First-principles data

fully strained Al0.25Ga0.75N epilayer on GaN(0001), N atom (bonded to 1 Al at 1.90 Å and 3 Ga at 1.95 to 2.00 Å; 3.1 Å from the defect's centre; 6.1 Å into the Al0.25Ga0.75N from the interface at the Ga face (0001) of GaN) at an N vacancy (charge 0; spin moment 1 μB; 6.1 Å into the Al0.25Ga0.75N from the interface at the Ga face (0001) of GaN) in a stack by HSE (remark: one small model of the interface; the alloy is an ordered stand-in) => IAO partial charge on N in the ground state -0.89 e
GaN capped with Si3N4 on its polar surfaces, N atom (bonded to 4 Ga at 1.94 to 1.99 Å; 3.1 Å from the defect's centre; 6.0 Å into the GaN from the interface at the N face (000-1) of GaN) at an N vacancy (charge 0; spin moment 1 μB; 6.0 Å into the GaN from the interface at the N face (000-1) of GaN) in a stack by HSE (remark: one small model of the interface) => IAO partial charge on N in the ground state -0.84 e